Calculated properties

Crystal & Space group & Theory & Result \\
\hline
Sn$_{2}$Ga$_{3}$Mg$_{8}$ & Cmmm & r2SCAN & Fermi-level density of states g(E$_{F}$) in the presence of SOC 0.26 per eV per atom \\
Cr$_{3}$VHf$_{2}$ & R$\bar{3}$m & r2SCAN & site-averaged V spin moment (incl. induced contributions) 0.66 μB; site-averaged Cr spin moment (incl. induced contributions) 1.09 μB \\
PtY$_{6}$Te$_{3}$Se$_{2}$ & C2/m & r²SCAN+rVV10 & Te 5p orbital occupancy per atom 4.6; Te 5p-band center vs. E$_{F}$ (occupied states) -4.09 eV; Se 4p orbital occupancy per atom 4.6; Se 4p-band center vs. E$_{F}$ (occupied states) -5.08 eV \\
Ba3GdRu2O9 & P63/mmc & r2SCAN & effective hole mass parallel to the ab plane 9.3 m_e; effective mass of holes in the c direction 14 m_e \\
Ce$_{2}$SBr$_{2}$ & R$\bar{3}$m & r²SCAN+rVV10 & mean atomic volume 29.3 Å^3/atom \\
Ti$_{2}$La$_{3}$O$_{7}$ & Fmmm & r²SCAN+U & maximum integrated spin magnetization within an atomic sphere 0.58 μB \\
Gd3Ga5O12 & Ia-3d & r2SCAN & maximum integrated spin magnetization within an atomic sphere 6.88 μB; energy of the most stable non-altermagnetic spin configuration with respect to the most stable altermagnetic one 0.0 meV per magnetic atom \\
CoSr$_{3}$NaO$_{6}$ & R$\bar{3}$c & r²SCAN+U shifted to the HSE06 gap & refractive index extrapolated to infinite wavelength 2.32; clamped-ion dielectric permittivity ε(∞) 5.39; real refractive index (589 nm) 2.85; zero-frequency electronic birefringence Δn(0) 0.021; birefringence Δn at 589 nm 0.031; energy at which direct absorption first reaches 1 per micrometre 2.20 eV \\